DFT results

At the PBEsol level, the band of the Ge-H stretch of GeH bonded to three Si (one mode per cell) at the reacting site after the step PH3(g) → PH2* + H* (at the two atoms of one dimer (bare Si and bare Ge)) on Si(001)-2×1 surface without adsorbates (cell area 2.4 nm²) (remark: the product may have lower forms) shows a mean internuclear distance r of the bonds taking part in the stretch of 1.546 Å. According to r2SCAN+rVV10//PBE0-D3(BJ), the gas-phase reaction IrO2 → IrO + O (remark: not checked against measurements; spin-orbit coupling is treated only roughly) has a heat of reaction, ΔH, at 298 K of 547.0 kJ mol⁻¹. According to ωB97X-D3(BJ), gaseous Ir(OH)⁺ (quartet, cation of: hydroxoiridium) has an interatomic distance d(Ir-O) of 1.832 Å. At the optB88-vdW//rev-vdW-DF2 level, the reaction 1/2 [RhCl3]2(g) + Si2H6(g) → RhSi(s) + SiHCl3(g) + 5/2 H2(g) (remark: this method missed its lab check, putting depositions too far uphill) shows a ΔE<sub>elec</sub> of reaction of -5.75 eV, a reaction Gibbs energy at 200 °C with all gaseous species at partial pressures of 1 bar of -6.68 eV, a reaction Gibbs energy at 300 °C with all gaseous species at partial pressures of 1 bar of -6.85 eV and a reaction Gibbs energy at 400 °C with all gaseous species at partial pressures of 1 bar of -7.03 eV. At the r2SCAN+rVV10 level, Ti adatom on a free-standing 1T-TiS<sub>2</sub> monolayer containing a single top-layer S vacancy (relaxed adsorption geometry, approach from above) (remark: this method missed its lab check) shows an out-of-plane position relative to the sheet center plane of 1.33 Å. At the r2SCAN + T-matrix and Boltzmann transport level, the Hf<sub>Mg</sub> defect in MgO (magnesium monoxide) ([defect] = 1×10²⁰ cm⁻³, q = +2, ignoring scattering from mobile carriers) (remark: this method missed its lab check on dopants that give free carriers) shows an average defect scattering rate of 2 THz phonons from mass contrast alone of 8.5 ns⁻¹, an average defect scattering rate of 3 THz phonons from mass contrast alone of 320 ns⁻¹, an average defect scattering rate of 4 THz phonons from mass contrast alone of 230 ns⁻¹, an average defect scattering rate of 6 THz phonons from mass contrast alone of 48 ns⁻¹, an average defect scattering rate of 8 THz phonons from mass contrast alone of 27 ns⁻¹ and an average defect scattering rate of 12 THz phonons from mass contrast alone of 22 ns⁻¹. At the r2SCAN+rVV10 level, O-covered NiAl(110) at a coverage of 4.3 O atoms/nm², starting from the clean surface (0.92 nm² surface cell) (remark: this method missed its lab check on level shifts) shows a work function (WF) of 5.14 eV and a ΔWF vs. unmodified surface of 0.27 eV. According to r2SCAN+rVV10 on rescaled r2SCAN geometries, O trapped at a vacancy in Rh (space group Fm-3m) (vacancies in equilibrium, under 1 bar of O2, if no compound forms) (remark: not checked against measurements) has a log10 of the equilibrium concentration of dissolved O in atoms per host atom at 100 °C of -22.4, a log10 of the equilibrium concentration of dissolved O in atoms per host atom at 400 °C of -14.1 and a log10 of the equilibrium concentration of dissolved O in atoms per host atom at 800 °C of -10.1. According to LC-ωPBE-D3(BJ)/SMD//B3LYP-D4, the H<sub>3</sub>PO<sub>4</sub>-assisted Si-N hydrolysis step in aqueous etching of SiCN (modeled by the Si(OH)<sub>3</sub>-N(CH<sub>3</sub>)<sub>2</sub> cluster) (associative pathway, 3 additional explicit waters, etchant concentration 1 mol/L) (remark: this method missed its lab check; the change with temperature is unreliable; ωB97M-V's Si-N barriers are far below those from measured etch rates) has a decadic logarithm of the Eyring–Polanyi rate per bond in s⁻¹ at 80 °C with etchant at 1 mol dm⁻³ of 7.4 and a decadic logarithm of the Eyring–Polanyi rate per bond in s⁻¹ at 160 °C with etchant at 1 mol dm⁻³ of 8.5. At the r2SCAN+rVV10 level, a free-standing (112) film of 8 cation layers cut from tetragonal (P42/nmc) Hf0.5Zr0.5O2 (indexed on a 3.6 × 3.6 × 5.2 Å cell, Hf and Zr in alternate planes, at -1.5% biaxial strain, bare) (remark: not checked against measurements) shows a cation sublattice layer spacing L1–L2 (L1 at the face with the higher vacuum level E<sub>vac</sub>) of 1.565 Å, a cation sublattice layer spacing L2–L3 (L1 at the face with the higher vacuum level E<sub>vac</sub>) of 1.968 Å, a cation sublattice layer spacing L3–L4 (L1 at the face with the higher vacuum level E<sub>vac</sub>) of 1.851 Å, a cation sublattice layer spacing L4–L5 (L1 at the face with the higher vacuum level E<sub>vac</sub>) of 1.812 Å, a cation sublattice layer spacing L5–L6 (L1 at the face with the higher vacuum level E<sub>vac</sub>) of 1.867 Å and a cation sublattice layer spacing L6–L7 (L1 at the face with the higher vacuum level E<sub>vac</sub>) of 1.955 Å. According to LC-ωPBE-D3(BJ)/SMD//B3LYP-D4 with no outer waters and a literature proton hydration energy, the aqueous equilibrium [Mn(C3H4N2)(H2O)5]²⁺ ⇌ [Mn(C3H4N2)(OH)(H2O)4]⁺ + H⁺ (ligand, in any protonation state: pyrazole) (remark: the same calculation in ωB97M-V/SMD missed its lab check; the method's mean absolute error on like measurements is 4.1 log units) has a pKa (25 °C) of 11.9. At the ωB97M-V//ωB97X-D3(BJ) level, the gas-phase ion-pair formation e⁻ + GaMe3(SMe2) → GaMe2(SMe2)⁺ + CH3⁻ + e⁻ (remark: not checked against measurements) shows a 0 K thermochemical limit for the reaction of 8.14 eV. According to CCSD(T)//ωB97X-D3(BJ), gaseous RuClBr2 (name: dibromochlororuthenium) (remark: not checked against measurements; a ground state's spin is unsure) has an adiabatic ionization potential of 9.19 eV. At the RPBE ΔSCF on r2SCAN+rVV10 geometries level, a Si atom (in Cl2HSi; bonded to H and 2 Cl, and to Si of the surface) of reacted SiHCl3 (split into Cl2HSi (on Ni and Si) and Cl (on Si)) on bare NiSi(010), in the setting Pnma, whose b is the shortest axis (coverage 0.89 per nm²) (remark: its lab check passed, but had no case like this; the thin slab distorts; the surface is metastable, as it has a lower form; other products may be lower) shows an E<sub>B</sub>(Si 2p3/2) (E<sub>F</sub> = 0, calibrated to one experimental line) of 101.34 eV and a Si 2p3/2 chemical shift referenced to the substrate's own Si 2p3/2 line of 1.66 eV. At the transition-state theory on rev-vdW-DF2//r2SCAN+rVV10 level, the reaction Mo(cht)(CO)3 → C10H7MoO3* + H* (by C-H scission; Mo(cht)(CO)3 = tricarbonyl(cycloheptatriene)molybdenum) on Cu2O(100) with 5.6 bridging OH per nm² (a model of copper's native oxide) (1.43 nm² cell, gas at 10 Pa) (remark: this method missed its lab check on sticking probabilities; with estimated vibrations) shows a log10[k(250 °C)/s⁻¹] for the adsorbed precursor state reacting of -2.2. At the DD-r2SCAN level, the Na<sub>Hf</sub> defect in monoclinic hafnium(IV) oxide (μ<sub>tot</sub>(q = 0) = 1 μB, μ<sub>tot</sub>(q = -1) = 0 μB, q = -1 in a metastable atomic configuration) (remark: such values missed their lab check) shows an E(q = 0, R<sub>eq</sub> of q = -1) − E(q = 0, R<sub>eq</sub> of q = 0) of 1.53 eV and an E(q = -1, R<sub>eq</sub> of q = 0) − E(q = -1, R<sub>eq</sub> of q = -1) of 1.81 eV.